We ran hybrid DFT (HSE06) on Ti2MoS4Se2 in P3m1 (remark: doubtful: it includes the strain energy of another functional's geometry) and found that its formation energy is -1.1 eV/atom. When Fe4O5 in Cmcm is calculated with DFT (r2SCAN) (remark: not the ground state; doubtful), the formation energy is -1.5 eV/atom. We ran revTPSS on RuZrWN2 in R3m (remark: doubtful: it includes the strain energy of another functional's geometry) and found that its formation energy is -0.5 eV/atom. We ran rVV10 on AsSb2Se4 in R-3m and found that its formation energy is -0.1 eV/atom. When Y2Mn3CoSn4 in #115 is calculated with DFT (r2SCAN), the formation energy is -0.3 eV/atom. When Sc4AsS4 in C2/m is calculated with hybrid DFT (HSE06), the formation energy is -2.0 eV/atom. We ran SOGGA11 on Ag8Al in #139 and found that its formation energy is 0.0 eV/atom. When AgCu4 in #84 is calculated with MACE-MPA-0 (machine-learned potential), the formation energy is 0.1 eV/atom. When ScFeMo4 in #12 is calculated with PET-OMat-S (machine-learned potential), the formation energy is 0.2 eV/atom. We ran DFT (PBEsol) on Gd4SnPTe2 in #10 and found that its formation energy is -1.4 eV/atom. When Lu4BiSbS4 in #123 is calculated with DFT (PBEsol), the formation energy is -1.2 eV/atom. When Ti3ZrO8 in #111 is calculated with DFT (PBEsol) (remark: doubtful), the formation energy is -3.2 eV/atom. When Nb2FeNi9 in #123 is calculated with MACE-MPA-0 (machine-learned potential), the formation energy is -0.2 eV/atom. We ran DFT (PBEsol) on LaY5As6 in C2/m and found that its formation energy is -1.6 eV/atom. When Ta4Co3Ir3Al6 in #42 (Fmm2 order with 75% unlike pairs) is calculated with MS-B86bl (remark: doubtful: it includes the strain energy of another functional's geometry), the formation energy is -0.4 eV/atom. We ran DFT (PBEsol) on NaSr2Fe2N3 in #9 and found that its formation energy is -0.5 eV/atom. When PbSn2HgTe4 in #65 is calculated with DFT (PBEsol), the formation energy is -0.2 eV/atom. We ran BEEF-vdW on Ba4Cu2Au in #1 (P1 order) (remark: doubtful: it includes the strain energy of another functional's geometry) and found that its formation energy is -0.2 eV/atom. We ran hybrid DFT (HSE06) on AgNi3Sn3 in #8 (remark: doubtful: it includes the strain energy of another functional's geometry) and found that its formation energy is -0.1 eV/atom. We ran PET-OMat-S (machine-learned potential) on HfTaSi2C4 in #156 and found that its formation energy is -0.1 eV/atom. We ran PET-OMat-S (machine-learned potential) on Ti8C2N3 in #12 and found that its formation energy is -1.2 eV/atom. When Au3Cu4Si in #123 is calculated with DFT (PBEsol), the formation energy is 0.0 eV/atom. When Hf6Ga2C in #123 is calculated with vdW-DF-cx (remark: doubtful: it includes the strain energy of another functional's geometry), the formation energy is -0.4 eV/atom. When Al5As4Sb in R-3m is calculated with PET-OMAD-S (machine-learned potential), the formation energy is -0.2 eV/atom. When TaO2 (tantalum dioxide) in #164 is calculated with rVV10, the formation energy is -2.4 eV/atom. We ran DFT (PBEsol) on Pt8Ni in I4/mmm and found that its formation energy is 0.0 eV/atom. We ran PET-OMAD-S (machine-learned potential) on SnSTe in #11 (remark: doubtful: it includes the strain energy of another functional's geometry) and found that its formation energy is -0.3 eV/atom. When HfMoSn2S8 in C2/m is calculated with MACE-MPA-0 (machine-learned potential), the formation energy is -0.7 eV/atom. We ran SevenNet-0 (machine-learned potential) on MgSnN2 (magnesium tin nitride) in #166 and found that its formation energy is -0.3 eV/atom. When HgVS2 in Pmc21 (spins ferromagnetic) is calculated with rVV10, the formation energy is -0.8 eV/atom. When BeNaAgSiSe4 in #5 is calculated with DFT (r2SCAN), the formation energy is -0.7 eV/atom. When Na2TaBiO6 in R3 is calculated with SOGGA (remark: doubtful: it includes the strain energy of another functional's geometry), the formation energy is -1.9 eV/atom.